TPSS predicts that ordered Al0.25In0.5Ga0.25N in Cm (sheared by +1.5% between the [010] and [100] axes) has a harmonic mean of the directional hole effective masses of 0.237 m₀. AM05 gives GaLuO3 in R3c (remark: doubtful) a harmonic mean of the directional hole effective masses of 4.934 m₀. PBE gives Au2Al2Se3Te in C2 (remark: doubtful) a harmonic mean of the directional hole effective masses of 0.383 m₀. RPBE predicts that anti-Ruddlesden-Popper Ca4Sb2O in I4/mmm has a harmonic mean of the directional hole effective masses of 0.262 m₀. PBE+D3(BJ) predicts that ordered SnS1.5Se0.5 in Cm (P = 6 GPa) (remark: doubtful) has a harmonic mean of the directional hole effective masses of 0.672 m₀. PBE+U gives ZnSiN2 in P21/c (-1.5% biaxial strain in the (001) plane) (remark: doubtful) a harmonic mean of the directional hole effective masses of 1.123 m₀. PBE gives the yttrium lutetium oxide YLuO3 in R32 (under biaxial strain of +2% in the (11-20) plane, other dimensions fixed) (remark: doubtful) a harmonic mean of the directional hole effective masses of 2.944 m₀. GFN1-xTB (tight binding) predicts that ordered Ge0.1Si0.9 in I-4 has a harmonic mean of the directional hole effective masses of 0.281 m₀, a G_VRH of 45.46 GPa, an E_Hill of 115.2 GPa, an elastic constant C11 of 134.8 GPa and an elastic constant C12 of 52.06 GPa.